Computed values

We ran ωB97M-V//ωB97X-D3(BJ) on gaseous ZrH(vinyl)3 (name: hydridotrivinylzirconium) and found that its C 2p character of the orbital vacated on vertical ionization is 64 %, its H 1s character of the orbital vacated on vertical ionization is 18 %, its Zr 5s character of the orbital vacated on vertical ionization is 8 %, its C 2s character of the orbital vacated on vertical ionization is 6 % and its root-mean-square orbital radius r_rms of the electron removed by vertical ionization is 2.3 Å.